Simulation summary

Crystal & Symmetry & Method & Remark & ρph(300 K) along c [μΩ·cm] \\
\hline
TaW2ReP4 & No. 187 & PBEsol & doubtful & 38.09 \\